Calculated properties

When an In atom (bonded to 5 O; to 6 O without the defect; 2.34 Å from the defect) at an O vacancy (charge +2; the missing O was bonded to 2 In and 2 Zn; nearest metals Zn at 2.1 Å, In at 2.3 Å, In at 2.4 Å, Zn at 2.6 Å and Ga at 3.2 Å) in a-InGaZnO4 is calculated with r2SCAN meta-GGA (remark: not checked against measurements; a learned potential made the glass; without the cell's charged background, about 0.2 eV higher per unit of positive charge; with the core hole its sign may differ), the initial-state In 1s core-level binding energy shift relative to the In average in the defect-free film is 0.53 eV and the defect-induced initial-state shift in the In 1s binding energy of the same atom is 0.43 eV.